Calculated properties

Calculations on thermal Ru ALD on the Ru(10-15) surface with Ru(EtCp)(DMPD) precursor followed by HCOOH co-reactant (doses: 10 Pa for 2 s then 100 Pa for 10 s, with 5 s purges, dmpd: 2,4-dimethylpentadienyl) with a mean-field microkinetic model on rev-vdW-DF2 (worse than guessing on published processes) (remark: this model missed its lab check; every site acts as a step edge in the model; the precursor already loosens a ligand as it lands; the model has no sink for the precursor's carbon, so any that stays limits growth; no growth of Ru, with solid C favoured; that may be false, as this functional puts deposition too far uphill) yield a net GPC (Ru, 100 °C) of 0.00 atoms/nm², a net GPC (Ru, 200 °C) of 0.00 atoms/nm² and a net GPC (Ru, 300 °C) of 0.00 atoms/nm².